DFT results

r²SCAN+rVV10 gives Tl3AtBr2 (Immm) a band centre from the valence band top (filled shells, Br 4p) of -2.34 eV.
r²SCAN+rVV10 predicts that Rb4SnGeSe6 (P1) has a band centre from the valence band top (filled shells, Ge 4s) of -8.98 eV, an electrons per atom (filled shells, Ge 4p) of 2.3, an electrons per atom (filled shells, Se 4p) of 4.8 and a band centre from the valence band top (filled shells, Se 4p) of -1.25 eV.
r²SCAN gives GaVMo3S8 (R3m) a band centre from the valence band top (filled shells, Mo 4d) of -3.32 eV, an electrons per atom (filled shells, S 3p) of 4.4 and a band centre from the valence band top (filled shells, S 3p) of -3.95 eV.
r²SCAN+rVV10 gives Rb2YbI4 (I4/mmm) a band centre from the valence band top (filled shells, I 5p) of -4.20 eV.
r²SCAN+rVV10 gives Pa6BCl15 (Im-3m) a band centre from the valence band top (filled shells, Cl 3p) of -4.85 eV.
r²SCAN+rVV10 predicts that CaAg2GeSe4 (I222) has a band centre from the valence band top (filled shells, Se 4p) of -3.94 eV.
r²SCAN+rVV10 predicts that KLiTlBr3 (P21/m) has a band centre from the valence band top (filled shells, Br 4p) of -1.55 eV.
r²SCAN gives KLiPa2S5 (I4/mcm) a band centre from the valence band top (filled shells, S 3p) of -3.77 eV.
r²SCAN gives LiAcBiH (P3m1) a band centre from the valence band top (filled shells, Bi 6p) of -1.17 eV, an electrons per atom (filled shells, H 1s) of 1.2 and a band centre from the valence band top (filled shells, H 1s) of -3.19 eV.
r²SCAN+rVV10 gives SrSn3Te4 (Cmmm) a band centre from the valence band top (filled shells, Te 5p) of -2.76 eV.
r²SCAN predicts that Rb3(B12H12)I (R-3m) has a band centre from the valence band top (filled shells, I 5p) of -0.24 eV.
r²SCAN+U+rVV10 gives CeMn2I8 (C2/m) a band centre from the valence band top (filled shells, I 5p) of -1.52 eV.
r²SCAN+rVV10 gives CsTlAsH (P3m1) a band centre from the valence band top (filled shells, As 4s) of -10.09 eV, an electrons per atom (filled shells, As 4p) of 3.7, a band centre from the valence band top (filled shells, As 4p) of -2.06 eV, an electrons per atom (filled shells, H 1s) of 1.1 and a band centre from the valence band top (filled shells, H 1s) of -6.36 eV.
r²SCAN+rVV10 predicts that Fr2RbBiBr6 (P21/c) has a band centre from the valence band top (filled shells, Br 4p) of -1.05 eV.
r²SCAN+rVV10 gives Rb3NaPa2Te6 (C2/m) a band centre from the valence band top (filled shells, Te 5s) of -10.58 eV, an electrons per atom (filled shells, Te 5p) of 4.7 and a band centre from the valence band top (filled shells, Te 5p) of -2.20 eV.
r²SCAN+U+rVV10 gives CsPbFe2Br8 (Cm) a band centre from the valence band top (filled shells, Fe 3d) of -4.80 eV, an electrons per atom (filled shells, Br 4p) of 5.5 and a band centre from the valence band top (filled shells, Br 4p) of -2.04 eV.
r²SCAN+rVV10 predicts that K3NaZr2Te6 (C2/m) has a band centre from the valence band top (filled shells, Te 5p) of -1.90 eV.
r²SCAN+rVV10 gives Ba2GaTiTe5 (Cmc21) a band centre from the valence band top (filled shells, Ti 3d) of -1.56 eV, an electrons per atom (filled shells, Te 5s) of 1.8, a band centre from the valence band top (filled shells, Te 5s) of -10.84 eV, an electrons per atom (filled shells, Te 5p) of 4.8 and a band centre from the valence band top (filled shells, Te 5p) of -2.36 eV.
r²SCAN gives Co4SnSe8 (F-43m) a band centre from the valence band top (filled shells, Se 4p) of -3.24 eV.
r²SCAN predicts that LuHSe (P-6m2) has a band centre from the valence band top (filled shells, Se 4p) of -3.08 eV.
r²SCAN predicts that In2Cr2TiS6 (C2/m) has a band centre from the valence band top (filled shells, Ti 3d) of -3.69 eV, an electrons per atom (filled shells, S 3p) of 4.7 and a band centre from the valence band top (filled shells, S 3p) of -3.68 eV.
r²SCAN+rVV10 predicts that Rb2TlAgBr6 (P21/c) has a band centre from the valence band top (filled shells, Ag 4d) of -2.64 eV, an electrons per atom (filled shells, Br 4p) of 5.5 and a band centre from the valence band top (filled shells, Br 4p) of -1.92 eV.
r²SCAN+rVV10 predicts that Rb2Ag2USe4 (C2/m) has a band centre from the valence band top (filled shells, U 5f) of -0.81 eV, an electrons per atom (filled shells, Se 4p) of 4.8 and a band centre from the valence band top (filled shells, Se 4p) of -2.70 eV.
r²SCAN+rVV10 gives RbBaNpS4 (I4mm) a band centre from the valence band top (filled shells, Np 5f) of -1.23 eV, an electrons per atom (filled shells, S 3p) of 4.7 and a band centre from the valence band top (filled shells, S 3p) of -1.99 eV.